[HISS] Ge_2O≡Ge dangling bond near the Ge(001)/Al₂O₃ interface, depth 0.8 Å in the Ge, upper (001) face against Al₂O₃, interface 1 (remark: one site in one model; shallow levels aren't counted): charge state of lowest formation energy with EF at the germanium valence band edge = 0.00 e, defect charge state with the Fermi level at the Ge conduction band edge = -1 e